DFT results

A Pb_Tl center in tetragonal InTlTe2 (I4/mcm) (1 out of 8) was studied in MACE-MPA-0 (machine-learned potential), where its substitution energy E_sub equals 0.35 eV.
A Fe_Ta center in MoTaS2Se2 (P-6m2) (1 out of 4) was studied in DFT (LDA) (remark: doubtful: it includes the strain energy of another functional's geometry), where its substitution energy E_sub equals 1.64 eV.
Within LDA+SOC, a Si_Ge center (next to 4 Sn) in SnGe2 (P3m1) (1 out of 16) (remark: doubtful: it includes the strain energy of another functional's geometry) is found to have a substitution energy E_sub of 0.23 eV.
A Cd_Li center in Li2RbH3 (P-3m1) (1 out of 8) was studied in DFT (r2SCAN), where its substitution energy E_sub equals 2.12 eV.
A Sn_In center in Al2InScN4 (I-4) (1 out of 4) was studied in DFT (r2SCAN), where its substitution energy E_sub equals 1.86 eV.
An Ir_Ru center in anduoite (RuAs2) (1 out of 8) was studied in PW91 (remark: doubtful: it includes the strain energy of another functional's geometry), where its substitution energy E_sub equals 0.11 eV.
A Sb_Sn center in GeSiCSn (P3m1) (1 out of 9) was studied in DFT-PBEsol, where its substitution energy E_sub equals 1.25 eV.
Bi substituting for Ti in Mg2TiGeO6 (R3) (1 in 4) was studied in PET-OMat-S (machine-learned potential), where its substitution energy E_sub equals 7.31 eV.
Within PET-OMat-S (machine-learned potential), a Sb_Mn center in MnS (R-3m) (1 out of 14) is found to have a substitution energy E_sub of 2.00 eV.
Within DFT-PBEsol, Ag substituting for Cd in CdAl2SO3 (R-3m) (1 in 4) is found to have a substitution energy E_sub of 2.04 eV.
P substituting for Se (site 1 of 3) in La3CuGeSe7 (P63) (1 in 14) was studied in SCAN (remark: doubtful: it includes the strain energy of another functional's geometry), where its substitution energy E_sub equals 2.27 eV.
Within rev-vdW-DF2, a Ge_Sb center in GaAlSbBi (R3m) (1 out of 7) (remark: doubtful: it includes the strain energy of another functional's geometry) is found to have a substitution energy E_sub of 0.51 eV.
Within DFT-PBE, a Br_Se center in Cu3SbSe4 (I-42m) (1 out of 16) is found to have a substitution energy E_sub of -0.24 eV.
As substituting for Si (next to 5 Si and 5 W) in TaW3Si8 (Fmmm) (1 in 16) was studied in DFT-PBE, where its substitution energy E_sub equals 0.88 eV.
A Bi_S center in ordered PbS0.5Se0.5 (R-3m) (1 out of 7) was studied in PET-OMAD-S (machine-learned potential), where its substitution energy E_sub equals 1.86 eV.
An Al_Ge center (site 2 of 2) in a sheet of GeAsSe (1 out of 8) was studied in DFT-PBEsol, where its substitution energy E_sub equals 0.09 eV.
Within DFT-PBE, a Br_Se center (next to 3 Pt) in PtHfSe4 (P-3m1) (1 out of 16) (remark: doubtful: it includes the strain energy of another functional's geometry) is found to have a substitution energy E_sub of 0.66 eV.
A Sb_Sn center in zinc-blende Sn0.5Ge0.5 (1 out of 16) was studied in optB88-vdW (remark: doubtful: it includes the strain energy of another functional's geometry), where its substitution energy E_sub equals 0.54 eV.
Within SevenNet-0 (machine-learned potential), a Sn_As center (site 2 of 2) in ordered AlP0.25As0.75 (Amm2) (1 out of 12) is found to have a substitution energy E_sub of 1.61 eV.
Substitutional vanadium on the chromium site in A15 Cr3Si (1 out of 24) was studied in PET-OMat-S (machine-learned potential), where its substitution energy E_sub equals -0.32 eV.
Within DFT-PBEsol, a S_N center in ZrTaCN (P4/mmm) (1 out of 8) is found to have a substitution energy E_sub of 2.67 eV.
A Mg_Zn center in Ga2ZnTi (P4/mmm) (1 out of 8) was studied in DFT-PBE, where its substitution energy E_sub equals 0.29 eV.
Within DFT (LDA), a Te_Br center in ordered Cs0.25K0.75Br (Im-3m) (1 out of 16) (remark: doubtful: it includes the strain energy of another functional's geometry) is found to have a substitution energy E_sub of 3.70 eV.
A Ga_Sn center in ordered Si0.5Ge0.25Sn0.25 (R3m) (1 out of 7) was studied in DFT (r2SCAN) (remark: doubtful), where its substitution energy E_sub equals -0.26 eV.
Within DFT (r2SCAN), a Ga_Mg center in Cu3MgS2Se2 (P3m1) (1 out of 4) is found to have a substitution energy E_sub of 0.51 eV.
A Cd_In center (site 2 of 2) in In5BN6 (P31m) (1 out of 15) was studied in DFT (LDA), where its substitution energy E_sub equals 1.86 eV.
A Ge_Ga center in AlGaAg2O4 (P-3m1) (1 out of 4) was studied in MACE-MPA-0 (machine-learned potential), where its substitution energy E_sub equals 0.65 eV.
Within SevenNet-0+D3(BJ) (machine-learned potential), Ca substituting for Sr in cubic SrF2 (Fm-3m) (1 in 8) is found to have a substitution energy E_sub of 0.19 eV.
A Mn_Co center in NiCoSi4 (P4/mmm) (1 out of 4) was studied in DFT (LDA) (remark: doubtful: it includes the strain energy of another functional's geometry), where its substitution energy E_sub equals 1.19 eV.
A Sb_As center in cubic GaAs (1 out of 16) was studied in DFT (LDA) (remark: doubtful: it includes the strain energy of another functional's geometry), where its substitution energy E_sub equals 0.58 eV.
A Se_S center in β-GaS (P6_3/mmc) (1 out of 16) was studied in rev-vdW-DF2, where its substitution energy E_sub equals 0.41 eV.
Within DFT-PBEsol, Au substituting for Ta in Ta (Im-3m) (1 in 32) is found to have a substitution energy E_sub of -0.38 eV.